Computed values

formula; space group; theory; remark; result; lab value
ordered Mg0.5Hg0.5Se; I-42d, tetragonal; derived from G₀W₀@HSE06; -; band gap increase from HSE06 to G0W0 0.52 eV; -
O6PbTi2; C2/m, monoclinic; G₀W₀@r2SCAN; -; "lowest direct QP gap from one-shot GW starting from r2SCAN 2.65 eV; G₀W₀/r²SCAN gap difference Eg(direct) − Eg(fundamental) 0.25 eV"; -
TbTiGe; I4/mmm; DFT-r2SCAN; 4f moments left out; magnetic moment 0.63 Bohr magnetons per atom; -
ZnF2; Pbcn; the RPA on the bulk modulus (on r2SCAN's orbitals); -; bulk modulus K calculated within the RPA 113.3 GPa; ZnF2 (P42/mnm): bulk modulus = 105 GPa